First-principles data

crystal; space group; system; functional; remark; phonon thermal conductivity normal to the c-axis at 300 K [W m-1 K-1]; lattice thermal conductivity along the c axis at 300 K [W m-1 K-1]
α-alumina; #167; Si interstitial, charge +4, no free-carrier scattering, 1e20 defects/cm³; r2SCAN + T-matrix and Boltzmann transport; "this method missed its lab check on dopants that give free carriers; the defect's scattering is probably a little low"; 27.8; 28.6